According to r²SCAN, HfV4In [F-43m] has an interband imaginary permittivity ε″ at 3 eV of 16 and an interband imaginary permittivity ε″ at 5 eV of 11.
According to r²SCAN, Nb6MoIr [Amm2] has an interband imaginary permittivity ε″ at 0.5 eV of 112, an interband imaginary permittivity ε″ at 0.75 eV of 84, an interband imaginary permittivity ε″ at 1 eV of 70, an interband imaginary permittivity ε″ at 1.25 eV of 49, an interband imaginary permittivity ε″ at 1.5 eV of 39 and an interband imaginary permittivity ε″ at 2 eV of 29.
According to r²SCAN, Ta8VGa2 [C2/m] has an interband imaginary permittivity ε″ at 0.5 eV of 92, an interband imaginary permittivity ε″ at 0.75 eV of 63, an interband imaginary permittivity ε″ at 1 eV of 48, an interband imaginary permittivity ε″ at 1.25 eV of 38, an interband imaginary permittivity ε″ at 1.5 eV of 32 and an interband imaginary permittivity ε″ at 2 eV of 25.
According to r²SCAN, CaGa [I4/mmm] has an interband imaginary permittivity ε″ at 3 eV of 7.5 and an interband imaginary permittivity ε″ at 5 eV of 6.2.